Computed values

| crystal | symmetry | functional | remark | result |
|---|---|---|---|---|
| VMoPtNi | Pmmm | DFT (PBEsol) | - | Poisson's ratio from the Hill-averaged bulk and shear moduli 0.298; v_L (polycrystal) 5.851 km s⁻¹; transverse acoustic velocity v_T in polycrystalline form 3.140 km s⁻¹; Θ_D (elastic) 441.4 K |
| Eu-Ag-Mg compound Eu₂AgMg | #38 | r2SCAN meta-GGA | doubtful: it relaxed to a cell whose proportions differ from the given one's by over 8% | Poisson's ratio from the Hill-averaged bulk and shear moduli 0.356; v_L (polycrystal) 2.430 km s⁻¹; transverse acoustic velocity v_T in polycrystalline form 1.149 km s⁻¹; Θ_D (elastic) 121.9 K |
| Ir7In | Fm-3m | DFT (PBEsol) | - | Poisson's ratio from the Hill-averaged bulk and shear moduli 0.266; v_L (polycrystal) 5.290 km s⁻¹; transverse acoustic velocity v_T in polycrystalline form 2.988 km s⁻¹; Θ_D (elastic) 405.2 K |
| TaAgInSn | Pmmm | DFT (PBEsol) | - | Poisson's ratio from the Hill-averaged bulk and shear moduli 0.375; v_L (polycrystal) 3.788 km s⁻¹; transverse acoustic velocity v_T in polycrystalline form 1.694 km s⁻¹; Θ_D (elastic) 212.3 K |
| Ti-Nb-Zn compound TiNbZn | #44 | DFT (PBEsol) | - | Poisson's ratio from the Hill-averaged bulk and shear moduli 0.294; v_L (polycrystal) 5.714 km s⁻¹; transverse acoustic velocity v_T in polycrystalline form 3.084 km s⁻¹; Θ_D (elastic) 407.1 K |
| K₃SbTe₄ | #217 | DFT (PBEsol) | - | Poisson's ratio from the Hill-averaged bulk and shear moduli 0.362; v_L (polycrystal) 2.092 km s⁻¹; transverse acoustic velocity v_T in polycrystalline form 0.972 km s⁻¹; Θ_D (elastic) 97.71 K |
| niobium ruthenium arsenide (NbRuAs) | #216 | DFT-LDA | - | Poisson's ratio from the Hill-averaged bulk and shear moduli 0.345; v_L (polycrystal) 5.923 km s⁻¹; transverse acoustic velocity v_T in polycrystalline form 2.880 km s⁻¹; Θ_D (elastic) 375.8 K |
| ScNbO4 | F-43m | vdW-DF3-opt1 | - | Poisson's ratio from the Hill-averaged bulk and shear moduli 0.429; v_L (polycrystal) 6.847 km s⁻¹; transverse acoustic velocity v_T in polycrystalline form 2.420 km s⁻¹; Θ_D (elastic) 268.6 K |
| MgTa3C | Pm-3m | DFT-LDA | - | Poisson's ratio from the Hill-averaged bulk and shear moduli 0.443; v_L (polycrystal) 4.412 km s⁻¹; transverse acoustic velocity v_T in polycrystalline form 1.409 km s⁻¹; Θ_D (elastic) 191.0 K |
| niobium hydride (Nb₂H) | #12 | DFT (PBEsol) | - | Poisson's ratio from the Hill-averaged bulk and shear moduli 0.381; v_L (polycrystal) 5.638 km s⁻¹; transverse acoustic velocity v_T in polycrystalline form 2.472 km s⁻¹; Θ_D (elastic) 358.1 K |
| Co-Ru compound CoRu₇ | #225 | HSE06 hybrid DFT | - | Poisson's ratio from the Hill-averaged bulk and shear moduli 0.232; v_L (polycrystal) 7.239 km s⁻¹; transverse acoustic velocity v_T in polycrystalline form 4.276 km s⁻¹; Θ_D (elastic) 601.5 K |
| sodium yttrium osmium hydride (NaYOsH₆) | #216 | HSE06 hybrid DFT | - | Poisson's ratio from the Hill-averaged bulk and shear moduli 0.227; v_L (polycrystal) 4.846 km s⁻¹; transverse acoustic velocity v_T in polycrystalline form 2.880 km s⁻¹; Θ_D (elastic) 446.7 K |
| tantalum nitride | #221 | DFT (PBEsol) | - | Poisson's ratio from the Hill-averaged bulk and shear moduli 0.382; v_L (polycrystal) 5.548 km s⁻¹; transverse acoustic velocity v_T in polycrystalline form 2.424 km s⁻¹; Θ_D (elastic) 351.3 K |
| cesium hexafluorohafnate | #225 | DFT (PBEsol) | - | Poisson's ratio from the Hill-averaged bulk and shear moduli 0.337; v_L (polycrystal) 2.096 km s⁻¹; transverse acoustic velocity v_T in polycrystalline form 1.041 km s⁻¹; Θ_D (elastic) 125.5 K |
| strontium aluminum fluoride (SrAlF₆) | #225 | HSE06 hybrid DFT | - | Poisson's ratio from the Hill-averaged bulk and shear moduli 0.406 |
| W-Rh compound W₂Rh | #227 | r2SCAN meta-GGA | - | Poisson's ratio from the Hill-averaged bulk and shear moduli 0.344; v_L (polycrystal) 4.880 km s⁻¹; transverse acoustic velocity v_T in polycrystalline form 2.380 km s⁻¹; Θ_D (elastic) 314.9 K |
| CoPtFe | Imm2 | DFT (PBEsol) | - | Poisson's ratio from the Hill-averaged bulk and shear moduli 0.336; v_L (polycrystal) 4.984 km s⁻¹; transverse acoustic velocity v_T in polycrystalline form 2.480 km s⁻¹; Θ_D (elastic) 357.4 K |
| sodium gold chloride (Na₄AuCl₃) | #221 | DFT (PBEsol) | - | Poisson's ratio from the Hill-averaged bulk and shear moduli 0.273; v_L (polycrystal) 3.407 km s⁻¹; transverse acoustic velocity v_T in polycrystalline form 1.905 km s⁻¹; Θ_D (elastic) 220.7 K |
| scandium zirconium fluoride (ScZrF₆) | #225 | DFT (PBEsol) | - | Poisson's ratio from the Hill-averaged bulk and shear moduli 0.339 |
| lanthanum scandium oxide (La₃ScO) | #221 | r2SCAN meta-GGA | - | Poisson's ratio from the Hill-averaged bulk and shear moduli 0.269; v_L (polycrystal) 4.127 km s⁻¹; transverse acoustic velocity v_T in polycrystalline form 2.320 km s⁻¹; Θ_D (elastic) 256.4 K |
| MoZn3 | Pmm2 | DFT (PBEsol) | - | Poisson's ratio from the Hill-averaged bulk and shear moduli 0.390; v_L (polycrystal) 4.560 km s⁻¹; transverse acoustic velocity v_T in polycrystalline form 1.936 km s⁻¹; Θ_D (elastic) 268.7 K |
| zirconium iridium phosphide (ZrIrP) | #216 | DFT-LDA | - | Poisson's ratio from the Hill-averaged bulk and shear moduli 0.347; v_L (polycrystal) 5.288 km s⁻¹; transverse acoustic velocity v_T in polycrystalline form 2.558 km s⁻¹; Θ_D (elastic) 330.5 K |
| Rh-Cu compound RhCu₃ | #65 | DFT (PBEsol) | - | Poisson's ratio from the Hill-averaged bulk and shear moduli 0.341; v_L (polycrystal) 5.343 km s⁻¹; transverse acoustic velocity v_T in polycrystalline form 2.625 km s⁻¹; Θ_D (elastic) 383.1 K |
| La-Cu-Sn compound LaCuSn | #216 | r2SCAN meta-GGA | - | Poisson's ratio from the Hill-averaged bulk and shear moduli 0.284; v_L (polycrystal) 4.088 km s⁻¹; transverse acoustic velocity v_T in polycrystalline form 2.244 km s⁻¹; Θ_D (elastic) 253.3 K |
| Rh-Pt-Al compound RhPtAl₂ | #47 | DFT (PBEsol) | - | Poisson's ratio from the Hill-averaged bulk and shear moduli 0.343; v_L (polycrystal) 5.359 km s⁻¹; transverse acoustic velocity v_T in polycrystalline form 2.623 km s⁻¹; Θ_D (elastic) 366.3 K |
| Sr-Ca-Cu-Ga compound SrCaCuGa | #38 | DFT (PBEsol) | - | Poisson's ratio from the Hill-averaged bulk and shear moduli 0.354; v_L (polycrystal) 3.353 km s⁻¹; transverse acoustic velocity v_T in polycrystalline form 1.592 km s⁻¹; Θ_D (elastic) 178.4 K |
| zinc-blende beryllium telluride | - | DFT-LDA | - | Poisson's ratio from the Hill-averaged bulk and shear moduli 0.225; v_L (polycrystal) 4.817 km s⁻¹; transverse acoustic velocity v_T in polycrystalline form 2.869 km s⁻¹; Θ_D (elastic) 340.4 K |
| Rb2SeI6 | Fm-3m | DFT (PBEsol) | - | Poisson's ratio from the Hill-averaged bulk and shear moduli 0.308; v_L (polycrystal) 2.154 km s⁻¹; transverse acoustic velocity v_T in polycrystalline form 1.135 km s⁻¹; Θ_D (elastic) 110.9 K |
| Zn₃Te₂Cl₂ | #199 | PBEsol+D3 | - | Poisson's ratio from the Hill-averaged bulk and shear moduli 0.339 |
| full-Heusler HfRu₂Sn | - | r2SCAN meta-GGA | - | Poisson's ratio from the Hill-averaged bulk and shear moduli 0.265; v_L (polycrystal) 5.506 km s⁻¹; transverse acoustic velocity v_T in polycrystalline form 3.115 km s⁻¹; Θ_D (elastic) 406.1 K |
| Re3Ga | Fm-3m | DFT (PBEsol) | - | Poisson's ratio from the Hill-averaged bulk and shear moduli 0.393; v_L (polycrystal) 4.829 km s⁻¹; transverse acoustic velocity v_T in polycrystalline form 2.025 km s⁻¹; Θ_D (elastic) 280.1 K |
| yttrium aluminum oxide (Y₃AlO) | #221 | WC | - | Poisson's ratio from the Hill-averaged bulk and shear moduli 0.249; v_L (polycrystal) 5.647 km s⁻¹; transverse acoustic velocity v_T in polycrystalline form 3.262 km s⁻¹; Θ_D (elastic) 393.2 K |